Simulation summary

With PET-OMat-S (machine-learned potential), we obtain for SrScCuTe3 (space group P21/m) (remark: without LO-TO splitting) a highest Γ-point phonon frequency of 223 cm^-1.
With PET-MAD-S 1.6+D3(BJ) (machine-learned potential), we obtain for FrK4Br5 (space group Immm) (uniaxial [010] strain of +2.4%) an atomic volume of 39.4 Å³ per atom.
Calculations on TaNb2W3 (space group P2/m) with r2SCAN+SOC yield an atomic volume of 16.8 Å³ per atom.
With DFT-LDA, we obtain for MgPb2Se3 (space group P-3m1) (remark: doubtful: the gap is so narrow that the bands may be inverted) a hole effective mass (harmonic mean over directions) of 0.151 m_e.
Calculations on TiGaAs (space group P4/nmm) with PBEsol+DMFT yield a highest long-lived on-site d-electron moment in the paramagnetic (PM) phase of 0.178 μB, a max. instantaneous d moment of 1.621 μB and a quasi-particle mass in units of the bare band mass of 1.157.
With MACE-MPA-0 (machine-learned potential), we obtain for Si6GeC5 (space group P31m) a lowest zone-center optical phonon frequency (negative if imaginary) of 163.2 cm^-1.
Calculations on PbAgO2 (space group P4/mmm) with OFR2 yield a density of states within about 0.2 eV of the Fermi energy of 0.238 states/eV per atom and a mean magnitude of the group velocity on the Fermi surface of 6.440 10⁵ m/s.
Calculations on Cs2PtH4 (space group I4/mmm) with v2-sregTM yield a hole effective mass (harmonic mean over directions) of 5.905 m_e.
Calculations on Ni4N (space group Pm-3m) (-2.4% biaxial strain in the (001) plane, other dimensions held) with HSE (remark: doubtful: the cells may be in different spin or electronic states, so their differences needn't come from the stated change) yield a density of states within about 0.2 eV of the Fermi energy of 0.312 states/eV per atom, a spin polarization ratio near the Fermi energy of -37.34 %, a largest on-site spin moment of 1.039 μB, a strain energy per atom of -56.38 meV per atom and a half-trace of the in-plane stress tensor (compression negative) of -13.84 GPa.
With HSE06+D3(BJ), we obtain for As4Se4I3Br (space group Cm) a hole effective mass (harmonic mean over directions) of 0.801 m_e, a Hill shear modulus of 10.66 GPa, a VRH Young's modulus of 27.84 GPa, a maximum zone-centre vibrational frequency of the computational cell of 265.1 cm^-1, an E_mix (ref. AsSeBr and AsSeI, both P21/m) of 1.725 meV per atom and a polycrystalline Poisson's ratio ν (Hill average) of 0.306.
With WC, we obtain for YAgOSe (space group P4/nmm) (in the LaAgOSe lattice) a calculated electronic band gap of 0.71 eV.
Calculations on SrCd3O4 (space group Pm-3m) with HISS+SOC yield a calculated direct band gap of 2.653 eV.
Calculations on Al3BN4 (space group P-43m) (+0.5% biaxial strain in the (110) plane) with r2SCAN+D4 yield a static k value of 9.8.
With DD-r2SCANH, we obtain for MgGa2SiSb4 (space group I-42m) a calculated electronic band gap of 0.85 eV.
Calculations on Co2LiSn (space group Fm-3m) with r²SCAN yield a lowest zone-center optical phonon frequency (negative if imaginary) of 208.1 cm^-1.
With HSE, we obtain for Sn7Pb (space group P-43m) a density of states within about 0.4 eV of the Fermi energy of 0.071 states/eV per atom, a Hill shear modulus of 23.87 GPa, a VRH Young's modulus of 59.95 GPa, a maximum zone-centre vibrational frequency of the computational cell of 185.6 cm^-1, a ΔE_mix vs. Fd-3m Sn and Fd-3m Pb of 14.71 meV per atom and a polycrystalline Poisson's ratio ν (Hill average) of 0.256.